- InSe₆Y₃ in Cmc2₁: r2SCAN+rVV10 shifted to the HSE06 gap refractive index at long wavelengths 2.64, electronic permittivity 6.96, refractive index at 589 nm 2.87, birefringence at long wavelengths 0.101, birefringence at 589 nm 0.123, onset of direct absorption at 1 per μm 2.65 eV